{"compound": "a-GaZnO (Ga:Zn = 5:1)", "system": "Zn atom (bonded to 4 O; 2.64 Å from the defect) at interstitial H (charge +1; as a hydroxyl; nearest metals Ga at 2.5 Å, Ga at 2.5 Å, Zn at 2.6 Å, Zn at 2.9 Å and Ga at 3.1 Å)", "method": "HSE06 on r²SCAN geometries", "remark": "such values missed their lab check; a learned potential made the glass", "nuclear quadrupole coupling constant C_Q of ⁶⁷Zn [MHz]": -17.9}
{"compound": "bare molybdenum(110)", "system": "reaction CH3S* → CH3* + S* at a full inhibitor layer of methanethiol (bound by MeSH → CH3S* + ½ H2; 7.8 per nm²), 1.54 nm² supercell", "method": "r²SCAN+rVV10", "dTS(S–C) of the bond cleaved in the reaction [Å]": 2.15, "TS imaginary frequency (lower bound) [cm⁻¹]": 338, "zero-point energy (ZPE) correction to the activation barrier [eV]": -0.06}
{"compound": "sinoite (disilicon dinitride oxide)", "system": "pair made of a B-for-Si substitution and the H interstitial, charge +1, spin 1/2, about C1 symmetry, nucleus: Si with 1 O at 1.61 Å and 3 N at 1.70 to 1.82 Å, 1.82 Å from the atom with the most spin", "method": "PBEsol on HSE06 geometries", "spin-up minus spin-down electron count in the atom's Voronoi cell [electrons]": -0.001}
{"compound": "gamma-TiH", "space_group": "P42/mmc", "method": "RPBE + Boltzmann transport with electron-phonon scattering", "remark": "the same calculation in r2SCAN missed its lab check on Hall coefficients for a constant mean free path; the lattice has imaginary phonons at 295 K in one or more functionals; so anisotropic that a polycrystal's value can lie far from the mean; may not be converged", "normal Hall coefficient at 295 K (low field along a, negative for n-type conduction) [×10⁻¹⁰ m³/C]": 0.350, "ordinary Hall resistivity per unit field ρH/B at 295 K for weak B along c (negative for electron-like conduction) [×10⁻¹⁰ m³/C]": 0.035, "orientationally averaged weak-field ordinary Hall coefficient at 295 K [×10⁻¹⁰ m³/C]": 0.245, "lattice-scattering-limited Hall mobility at 295 K based on averages over directions [cm² V⁻¹ s⁻¹]": 0.67}
{"compound": "Si in place of Hf at the 180° domain wall on (100) in polar orthorhombic (Pca21) HfO2", "system": "with the tetragonal pattern kept and the polar layers in register, charge 0, defect at (0, 0, 0) of the non-polar parent's cell, one defect per 51 Å² of wall", "method": "r²SCAN+rVV10", "shortest silicon bond at the most stable domain-wall position [Å]": 1.67, "Bader partial charge of the silicon atom at its most favorable site at the domain wall [e]": 3.30, "shortest Si bond length in the preferred domain [Å]": 1.70, "QTAIM (Bader) net charge of Si in its favored domain [e]": 3.28}
{"compound": "a-Si3N4 slab terminated by NH2 (4.3 nm⁻²) and NH (4.3 nm⁻²)", "system": "reaction N-H* + HfCl4 → N-HfCl3* + HCl at a full inhibitor layer of 2,2,6,6-tetramethyl-3,5-heptanedione (enol) (bound by Hthd + NH2* → C11H19O2* + NH3; 1.7 per nm²), A = 1.16 nm², P = 10 Pa", "method": "transition-state theory on rev-vdW-DF2//r²SCAN+rVV10", "remark": "not checked against measurements; a higher saddle may lie on the way; its edge-sharing tetrahedra may be unusually reactive; one patch of a glass that a learned potential made; the slab has a lower form; with estimated vibrations", "Arrhenius activation energy for reaction from the adsorbed state (250 °C) [eV]": 2.68, "log10 k_fwd (k_fwd in s⁻¹, adsorbed reactant) at 250 °C": -15.1, "log10 of the fraction of impinging molecules that react at 250 °C": -29.1}
{"compound": "GaN", "space_group": "P63mc", "system": "ordered alloy with Fe on 1 of 8 Ga sites, wurtzite structure, neutral Ga7FeN8 cell of symmetry P3m1", "method": "RPBE", "average cell edge a reduced to the host unit cell [Å]": 3.250, "average lattice parameter c referred to the host unit cell [Å]": 5.288}
{"compound": "stack of Si3N4 on the polar faces of Al0.25Ga0.75N", "system": "interface 2, N-face Al0.25Ga0.75N(000-1)/Si3N4", "method": "TASK", "remark": "one small model of the interface; the same calculation in HSE06 missed its lab check", "VBO (VBM of Al0.25Ga0.75N minus VBM of amorphous Si3N4) [eV]": -0.58, "conduction band offset, EC(a-Si3N4) − EC(Al0.25Ga0.75N) [eV]": 1.41}
{"compound": "α-aluminum oxide", "space_group": "R-3c, no. 167", "system": "Ce-for-Al substitution", "method": "HSE06", "shortest Ce–O bond length, q = +2 [Å]": 2.04, "distance of the Ce atom from the lattice site, charge +2 [Å]": 0.43, "shortest Ce–O bond length, q = +1 [Å]": 2.04, "distance of the Ce atom from the lattice site, charge +1 [Å]": 0.42, "shortest Ce–O bond length, q = 0 [Å]": 2.11, "distance of the Ce atom from the lattice site, charge 0 [Å]": 0.51}
{"compound": "cassiterite (stannic oxide)", "system": "Al-for-Sn substitution, lowest-energy configuration for each charge state", "method": "HSE06", "remark": "not checked against measurements", "ΔE^f (q = -1, EF = Ev, hydrostatic, ΔV/V0 = -1.5%) [meV]": -148, "ΔE^f (q = -1, EF = Ev, hydrostatic, ΔV/V0 = +1.5%) [meV]": 136, "ΔE_form (-2% biaxial strain, (001) plane, q = -1, EF at VBM) [meV]": -181, "ΔE_form (+2% biaxial strain, (001) plane, q = -1, EF at VBM) [meV]": 125, "E_form(ε = -1%) − E_form(ε = 0), uniaxial σ ∥ [100], q = -1, EF = EV, lowest-energy orientation [meV]": -13, "E_form(ε = +1%) − E_form(ε = 0), uniaxial σ ∥ [100], q = -1, EF = EV, lowest-energy orientation [meV]": 19}
{"compound": "low-density amorphous InGaZnO4 (5.53 g/cm³)", "system": "O atom (bonded to 2 In and 1 Ga; 3.21 Å from the defect) at interstitial H (charge +1; as a hydroxyl; nearest metals In at 2.6 Å, In at 2.6 Å, In at 2.7 Å, Ga at 2.8 Å and Ga at 2.8 Å)", "method": "LAK on r²SCAN geometries", "remark": "such values missed their lab check; a learned potential made the glass; includes a lasting rearrangement of the glass", "C_Q (e²qQ/h) of ¹⁷O [MHz]": 4.52}
{"compound": "amorphous In-Ga oxide (In:Ga = 3:1)", "system": "Ga atom (neighbours O at 1.80, 1.85, 1.88 and 1.89 Å; nearest metal In at 2.96 Å; 2.99 Å from the defect) at an O vacancy (charge +2; the missing O was bonded to 2 In and 1 Ga; nearest metals In at 2.4 Å, In at 2.5 Å, Ga at 3.0 Å, In at 3.2 Å and Ga at 3.4 Å)", "method": "LAK on r²SCAN geometries", "remark": "such values missed their lab check; a learned potential made the glass", "⁷¹Ga quadrupole coupling constant (C_Q) [MHz]": 28.8, "quadrupole asymmetry parameter η": 0.49}
{"compound": "Σ11 (113)[1-10] symmetric tilt grain boundary in diamond-cubic Si", "method": "HSE06", "remark": "from thin grains and few k-points, so it can be tenths of an eV off", "computed band gap [eV]": 1.32, "highest occupied level relative to the bulk valence band maximum [eV]": -0.08, "lowest unoccupied level minus the bulk CBM [eV]": 0.10}
{"compound": "one O2 molecule on free-standing monolayer h-BN with a four-atom hole (one N and its three neighbours) whose 6 rim atoms are replaced by O", "method": "r²SCAN+rVV10", "ΔZPE at the permeation transition state relative to the gas phase [eV]": 0.056}
{"compound": "bare TiN(100) surface", "system": "reaction Ru(EtCp)2 → C14H17Ru* + H* (by C-H scission, on the surface's metal atoms; Ru(EtCp)2 = bis(ethylcyclopentadienyl)ruthenium) at a full inhibitor layer of N,N-dimethylaniline (bound by PhNMe2 → C8H10N* + ½ H2; 2.2 per nm²), A = 1.78 nm², P = 10 Pa", "method": "transition-state theory on rev-vdW-DF2//r²SCAN+rVV10", "remark": "not checked against measurements; a higher saddle may lie on the way; its electronic state is in doubt; with estimated vibrations", "Arrhenius activation energy for reaction from the adsorbed state (250 °C) [eV]": 3.09, "log10 k_fwd (k_fwd in s⁻¹, adsorbed reactant) at 250 °C": -16.3}
{"compound": "O vacancy near the amorphous ZrO2/amorphous Al2O3 interface", "system": "0.1 Å into the amorphous Al2O3 from interface 1, total charge 0, reaction: the O vacancy + H2 → 2 H on its cations", "method": "HISS", "remark": "one path at one site in one model; the H2 is bound to the site; not checked against measurements", "final-state energy on the reaction path, measured from the unreacted neutral site and isolated H2 [eV]": -0.83}
{"compound": "CH3CH2CHCH2* on Rh(211)", "method": "r²SCAN+rVV10//rev-vdW-DF2", "remark": "the same calculation in rev-vdW-DF2 missed its lab check; the slab's lower magnetic state isn't used", "adsorption energy E_ads (negative = bound) [eV]": -2.13, "formation energy ΔEf with respect to gaseous CH4 and H2 [eV]": 1.76}
{"compound": "gas-phase reaction AsH2(tBu) → AsH2 + tBu", "method": "a collision-limit estimate on r²SCAN-D4//PBE0-D3(BJ)", "remark": "not checked against measurements", "maximum possible log10 k∞ at 200 °C, k∞ in s⁻¹": -3.8, "maximum possible log10 k∞ at 300 °C, k∞ in s⁻¹": 0.2, "maximum possible log10 k∞ at 400 °C, k∞ in s⁻¹": 3.0}
{"compound": "one Ru atom on a free-standing octahedral (1T) HfS2 monolayer missing one S atom from the upper face and a nearest S atom from the lower face", "system": "TS for passing through the sheet", "method": "r²SCAN+rVV10", "normal distance to the central plane of the 2D layer [Å]": 0.09, "atoms-in-molecules (AIM) charge on Ru [e]": -0.67, "distance of closest approach between Ru and Hf atoms [Å]": 2.36, "distance of closest approach between Ru and S atoms [Å]": 2.42, "E_def of the sheet [eV]": 1.57}
{"compound": "gaseous BCl2(OtBu)⁺", "system": "doublet, cation of: (tert-butoxy)dichloroborane", "method": "ωB97X-D3(BJ)", "zero-point energy EZP [eV]": 3.565}
{"compound": "benzotriazole adsorbed on amorphous SiO2 with 2.1 OSiMe3 and 2.1 OH per nm²", "system": "non-dissociative adsorption, θ = 0.69 nm⁻²", "method": "ωB97M-V//r²SCAN+rVV10", "remark": "not checked against measurements; distant slab atoms move, so it may depend on the cell's size; one small patch, and a learned potential made the glass; the surface is metastable, as it has a lower form", "adsorption energy (negative if bound) [eV]": -0.97}
{"compound": "anatase titania", "system": "Cu-for-Ti substitution, charge 0, spin 3/2, about C2v symmetry, nucleus: Cu with 6 O at 1.96 to 2.02 Å, part of the defect and with the most spin", "method": "DD-PBE0 on HSE06 geometries", "remark": "a lower, rearranged state exists", "spin-up minus spin-down electron count in the atom's Voronoi cell [electrons]": 1.038}
{"compound": "the reaction CHCCCHCHC* → CHCHCCCH* + C* on Ni/Si-terminated NiSi(111)", "method": "harmonic transition-state theory on RPBE//rev-vdW-DF2", "log10 k_fwd (s⁻¹) at 200 °C": 0.3, "log10 k_fwd (s⁻¹) at 300 °C": 2.5, "log10 k_fwd (s⁻¹) at 400 °C": 4.1}
{"compound": "rutile cell of 8 TiO2 formula units with substitution of 2 Y for Ti and 2 F for O", "system": "space group P1, fully optimized lattice, most stable atomic arrangement found", "method": "r²SCAN+rVV10", "remark": "not checked against measurements; the rutile cell is partly reconstructed", "O weight at the valence band maximum (VBM)": 0.95, "relative contribution of Ti orbitals to the CB edge": 0.94, "relative contribution of O orbitals to the CB edge": 0.05}
{"compound": "third transition state in the aqueous cleavage of the In-O bond of In(OH)2(H2O)-OZn(OH)(H2O)2 (a cluster model of an oxide of In, Ga, Zn or Sn, such as IGZO or ITO) by H2O2 (keeping its O-O bond)", "system": "3 further explicit waters, etchant at 1 mol/L, a path on which the metal first binds the new group; at this point: H transfer", "method": "B3LYP-D4/C-PCM", "In–O distance to the leaving group [Å]": 2.328, "abs(ν_imag) [cm⁻¹]": 546}
{"compound": "free-standing Hf0.5Zr0.5O2 slab (parent phase: monoclinic P21/c, orientation: (100), cation layers: 6)", "system": "Hf and Zr ordered on alternate planes, 1 peroxide-forming O added to each side of the 27 Å² slab cell", "method": "r²SCAN+rVV10", "remark": "not checked against measurements", "average bond length in cation layer 1 from the surface with the higher vacuum level [Å]": 2.101, "average bond length in cation layer 2 from the surface with the higher vacuum level [Å]": 2.130, "average bond length in cation layer 3 from the surface with the higher vacuum level [Å]": 2.135, "average bond length in cation layer 4 from the surface with the higher vacuum level [Å]": 2.134, "average bond length in cation layer 5 from the surface with the higher vacuum level [Å]": 2.130, "average bond length in cation layer 6 from the surface with the higher vacuum level [Å]": 2.121}
{"compound": "Hf0.5Zr0.5O2, non-polar orthorhombic phase (Pbcn), W on 6.25% and compensating vacancies on 3.12% of cation sites", "system": "fully relaxed Zr15Hf14W2O64 supercell, one special quasi-random structure", "method": "r²SCAN+rVV10", "effective CN of W": 5.6, "mean bond distance of W to its bonded neighbours [Å]": 1.905, "effective CN of Hf": 5.7, "mean bond distance of Hf to its bonded neighbours [Å]": 2.076, "effective CN of Zr": 5.9, "mean bond distance of Zr to its bonded neighbours [Å]": 2.109}
{"compound": "an isolated pair of neutral Co and Re atoms", "system": "lowest electronic state found, head-on collision, by centre-of-mass energy", "method": "scalar-relativistic Hartree-Fock", "remark": "not checked against measurements", "closest-approach distance at 300 eV [Å]": 0.852, "closest-approach distance at 1000 eV [Å]": 0.645, "closest-approach distance at 3000 eV [Å]": 0.4692}
{"compound": "gas-phase dissociation Si(SiMe3)Cl2⁺ → Si(SiMe3)Cl⁺ + Cl", "method": "ωB97M-V//ωB97X-D3(BJ)", "remark": "not checked against measurements", "ΔE_diss(0 K) [eV]": 4.38}
{"compound": "gas-phase conversion of Zn(C2H5)2 to Zn(C2H5)(SiH3) via silylation by SiH4 with release of C2H6", "method": "ωB97X-D3(BJ)", "molar reaction entropy ΔrS at T = 298 K and p = 1 bar [J/(mol K)]": 12.4, "ΔZPE of reaction [kJ mol⁻¹]": 8.7}
{"compound": "reaction HMe-amd* → Me-amd* + H* on Si-terminated IrSi(011) (axes b < a < c)", "system": "HMe-amd: N,N'-dimethylacetamidine, Me-amd: N,N'-dimethylacetamidinate", "method": "RPBE//rev-vdW-DF2", "remark": "not checked against measurements", "reaction energy at infinite separation of the adsorbed species [eV]": -0.15}
{"compound": "TaTiN2", "space_group": "I4_1/amd, no. 141", "system": "Ni diffusion via vacancies, ordered alloy, substitutional on the N site, paired with a N vacancy", "method": "r2SCAN", "Bader charge of Ni in the lowest-energy configuration [e]": -1.43, "μ(Ni) in the lowest-energy state [μB]": 0.0, "ΔV_rel (ground state) [Å³]": 6.5, "shortest Ni–Ti interatomic distance in the most stable configuration [Å]": 2.21, "shortest Ni–Ta interatomic distance in the most stable configuration [Å]": 2.30}